compound & symmetry & system & theory & remark & result \\
\hline
bare Cu(111) & - & HfCl4 adsorbed on a full inhibitor layer of hexafluoroacetylacetone (enol) (bound by Hhfac → C5HO2F6* + ½ H2; 2.7 per nm²), less one molecule per cell,, 1.48 nm² cell, gas at 10 Pa & transition-state theory on r²SCAN+rVV10 & not checked against measurements; with estimated vibrations & log10 of the equilibrium fractional coverage by the intact molecule at 250 °C, ignoring reactions -1.4 \\
amorphous InGaZnO4 of low density (5.53 g/cm³) & - & Zn atom (bonded to 5 O; 2.48 Å from the defect) at interstitial H (charge -1; as a hydroxyl; nearest metals Ga at 2.4 Å, Zn at 2.5 Å, In at 3.1 Å, Ga at 3.4 Å and Zn at 3.6 Å) & r2SCAN & such values missed their lab check; a learned potential made the glass; metals trap two of the electrons, and in HSE06 such forms are almost never as stable as charge +1; includes a lasting rearrangement of the glass & zinc-67 quadrupolar coupling C_Q -17.2 MHz; asymmetry parameter η of the electric field gradient tensor 0.15 \\
the reaction MoCl5* → MoCl4* + Cl* on Si-terminated hexagonal MoSi2(10-11) & - & - & r²SCAN+rVV10//rev-vdW-DF2 & this method puts whole depositions too far uphill; the surface itself rearranges & ΔE_r (each adsorbed species calculated separately) -0.51 eV \\
a-SiO₂ functionalized with OH at 4.1 groups/nm² & - & Si atom (in Cl4HOSi2; bonded to O, Cl and Si, and to O of the surface) of the adsorbed product of the step O-Si(SiCl3)Cl2* + H2O → O-Si(SiCl3)Cl(OH)* + HCl (earlier: Si2Cl6 binds at O-H and loses Cl as HCl; SiCl3 = trichlorosilyl), adsorption density 0.69 nm⁻² & r²SCAN on r²SCAN+rVV10 geometries & one small patch, and a learned potential made the glass; the surface is metastable, as it has a lower form; the product may have lower forms & Bader effective charge of silicon in the ground state 2.61 e; Bader atomic charge q(Si) in the core-hole final state, hole charge counted 1.95 e; gain in QTAIM electron population of the adsorbate due to the core hole (exaggerates the charge transfer) 0.21 \\
amorphous In-Ga-Zn oxide (In:Ga:Zn = 2:1:1) & - & In atom (bonded to 6 O; 3.62 Å from the defect) at interstitial H (charge -1; as H on metal; nearest metals In at 1.8 Å, In at 2.3 Å, Zn at 2.4 Å, Zn at 3.0 Å and Zn at 3.1 Å) & r2SCAN & not checked against measurements; a learned potential made the glass; usually not the lowest form at this charge; without the cell's charged background, about 0.2 eV higher per unit of positive charge; with the core hole its sign may differ & initial-state In 1s core-level binding energy shift relative to the In average in the defect-free film -0.42 eV; initial-state indium 1s core-electron binding energy minus that of the same atom without the defect 0.00 eV \\
amorphous In-Zn oxide (In:Zn = 2:1) & - & O atom (bonded to 4 In at 2.10 to 2.20 Å), defect-free, quenched sample 1 & r2SCAN & such values missed their lab check; a learned potential made the glass & ¹⁷O NMR quadrupolar coupling parameter C_Q -2.31 MHz; asymmetry parameter η of the electric field gradient tensor 0.68 \\
reaction MoCl4(g) + 2 H2O(g) → Mo(s) + O2(g) + 4 HCl(g) & - & - & CCSD(T) with measured sublimation enthalpies & - & ΔH_298K for the reaction 4.46 eV \\
wurtzite AlN with Be on 6.25% of the cation sites and compensating vacancies on 2.08% of the N sites & - & fully relaxed Al₄₅Be₃N₄₇ supercell, one special quasi-random structure & r²SCAN+rVV10 & - & volume/cation 20.60 Å^3; lattice parameter ratio c/a 1.597; average internal cell parameter u, in units of c 0.3843 \\
CH₃CNC on the (111) surface of rhodium & - & - & optB88-vdW//rev-vdW-DF2 & the same calculation in rev-vdW-DF2 missed its lab check & formation energy referenced to gas-phase CH₄, NH₃ and H₂ 3.75 eV \\
GaP & F-43m & inclusion of four hexagonally stacked layers on (111), both faces together & PBEsol on r²SCAN geometries & not checked against measurements & fault energy per unit area 81.9 mJ/m² \\
a-In-Zn-O (cation ratio In:Zn = 1:1) & - & In atom (bonded to 6 O; 2.82 Å from the defect) at interstitial H (charge -1; as a hydroxyl; nearest metals Zn at 2.5 Å, In at 2.6 Å, In at 2.7 Å, Zn at 2.8 Å and In at 2.8 Å) & LAK on r²SCAN geometries & such values missed their lab check, which had only other elements; a learned potential made the glass; it may ionize in a larger cell; metals trap two of the electrons, and in HSE06 such forms are almost never as stable as charge +1; includes a lasting rearrangement of the glass & nuclear quadrupole interaction constant C_Q(¹¹⁵In) -93 MHz \\
native oxide of Co metal (wurtzite CoO(0001) model, 5.7 bridging OH groups per nm²) & - & full inhibitor layer of acetylacetone (enol) (bound by Hacac + OH* → C5H7O2* + H2O), 1.40 nm² slab cell, inhibitor loading 2.8 molecules/nm² & r²SCAN+rVV10 & this method missed its lab check on layers' densities and losses & mean per-molecule reaction energy (ΔE) -0.85 eV; reaction energy for re-adsorption of the most weakly bound molecule -0.66 eV \\
TiN & Fm-3m & Si on N's site, rich limits set by the pure elements or spontaneous vacancies, ignoring other compounds & PBEsol on r²SCAN geometries & not checked against measurements & E_sol(Si), Ti-rich, μ_Si = E_bulk(Si) 3.98 eV; E_sol(Si), N-rich, μ_Si = E_bulk(Si) 6.51 eV \\
alumina & - & struck O lattice atom, corundum-type, 4-fold Al coordination, 190-atom cell, T = 0 K, single 39.1 eV recoil event along [-0.23 1 -0.77 0.51], 55° from the vector to a bonded neighbor, aimed to pass 0.7 Å from the O atom 2.6 Å ahead & r²SCAN molecular dynamics & - & primary knock-on atom (PKA) kinetic energy E_k at a simulation time of 2.59 fs 36.99 eV; primary knock-on atom (PKA) kinetic energy E_k at a simulation time of 3.63 fs 34.96 eV; primary knock-on atom (PKA) kinetic energy E_k at a simulation time of 5.78 fs 29.38 eV; primary knock-on atom (PKA) kinetic energy E_k at a simulation time of 8.7 fs 22.95 eV; primary knock-on atom (PKA) kinetic energy E_k at a simulation time of 12.72 fs 16.53 eV; primary knock-on atom (PKA) kinetic energy E_k at a simulation time of 18.25 fs 11.77 eV \\
gaseous RuCl2Br2⁻ & - & quartet, anion of: dibromodichlororuthenium & ωB97M-V//ωB97X-D3(BJ) & - & relative electronic energy of the sextet (quartet = 0) 0.15 eV; doublet–quartet electronic energy gap (E_D − E_Q) 0.30 eV \\
a-Si₃N₄ with an areal density of 4.3 per nm² for NH₂ and 4.3 per nm² for NH & - & reaction N-H* + Si(nPr)(OMe)3 → N-Si(nPr)(OMe)2* + MeOH (Si(nPr)(OMe)3 = trimethoxy(propyl)silane), in-plane cell area 1.16 nm², pressure of the gas 10 Pa & transition-state theory on rev-vdW-DF2//r²SCAN+rVV10 & this method missed its lab check on sticking probabilities; its edge-sharing tetrahedra may be unusually reactive; one patch of a glass that a learned potential made; the slab has a lower form & common logarithm of the net per-site reaction rate in s⁻¹ at 150 °C, competition from other reactions ignored -10.6; common logarithm of the net per-site reaction rate in s⁻¹ at 250 °C, competition from other reactions ignored -9.5; common logarithm of the net per-site reaction rate in s⁻¹ at 350 °C, competition from other reactions ignored -8.7; common logarithm of the net per-site reaction rate in s⁻¹ at 450 °C, competition from other reactions ignored -8.1 \\